Crystal, Space group, Functional, Result
MgAu₂Sb, P4/mmm, r²SCAN, mean Bader charge on magnesium atoms 1.65 e; mean Bader charge on gold atoms -0.82 e; mean Bader charge on antimony atoms -0.01 e
Ca₃Zn₄Ge₂, C2/m, r²SCAN, mean Bader charge on calcium atoms 1.39 e; mean Bader charge on zinc atoms -0.40 e; mean Bader charge on germanium atoms -1.29 e
Sc₃Ru₂Ga₄, C2/m, r²SCAN, mean Bader charge on scandium atoms 1.52 e; mean Bader charge on ruthenium atoms -1.32 e; mean Bader charge on gallium atoms -0.48 e
W₃MoTe₂Se₆, P6̄m2, r²SCAN+rVV10, mean Bader charge on tungsten atoms 1.19 e; mean Bader charge on molybdenum atoms 0.61 e; mean Bader charge on tellurium atoms -0.29 e; mean Bader charge on selenium atoms -0.60 e
Ca₂YNbO₆, P2₁/c, r²SCAN, mean Bader charge on calcium atoms 1.60 e; mean Bader charge on yttrium atoms 2.21 e; mean Bader charge on niobium atoms 2.88 e; mean Bader charge on oxygen atoms -1.38 e
ordered Ga₀.₇₅Al₀.₂₅N, P4̄3m, r²SCAN, mean Bader charge on gallium atoms 1.64 e; mean Bader charge on aluminum atoms 2.48 e; mean Bader charge on nitrogen atoms -1.85 e
Al₂SbSe₄, P4/nnc, r²SCAN+rVV10, mean Bader charge on aluminum atoms 2.22 e; mean Bader charge on antimony atoms 0.76 e; mean Bader charge on selenium atoms -1.30 e
NbV₄Mn₅, P4/mmm, r²SCAN, mean Bader charge on niobium atoms 0.35 e; mean Bader charge on vanadium atoms 0.58 e; mean Bader charge on manganese atoms -0.53 e
ZrTaIr2, Amm2, r²SCAN, mean Bader charge on zirconium atoms 1.73 e; mean Bader charge on tantalum atoms 1.50 e; mean Bader charge on iridium atoms -1.61 e
PdIr₃Se₈, C2/m, r²SCAN+rVV10, mean Bader charge on palladium atoms 0.27 e; mean Bader charge on iridium atoms 0.25 e; mean Bader charge on selenium atoms -0.13 e
Ca₄LaPd₂, P2₁/m, r²SCAN, mean Bader charge on calcium atoms 1.06 e; mean Bader charge on lanthanum atoms 0.96 e; mean Bader charge on palladium atoms -2.61 e
ordered Cd₀.₅Zn₀.₅O, Pc, r²SCAN, mean Bader charge on cadmium atoms 1.23 e; mean Bader charge on zinc atoms 1.27 e; mean Bader charge on oxygen atoms -1.25 e
Ni₁₂Pt₂Si₇, P6̄, r²SCAN, mean Bader charge on nickel atoms -0.22 e; mean Bader charge on platinum atoms -0.71 e; mean Bader charge on silicon atoms 0.57 e
KSF₅, Cc, r²SCAN, mean Bader charge on potassium atoms 0.93 e; mean Bader charge on sulfur atoms 2.39 e; mean Bader charge on fluorine atoms -0.66 e
AgZn3Al2, Pmc21, r²SCAN, mean Bader charge on silver atoms -0.57 e; mean Bader charge on zinc atoms -0.22 e; mean Bader charge on aluminum atoms 0.61 e
VTe₄At, P1̄, r²SCAN+rVV10, mean Bader charge on vanadium atoms 1.14 e; mean Bader charge on tellurium atoms -0.20 e; mean Bader charge on astatine atoms -0.34 e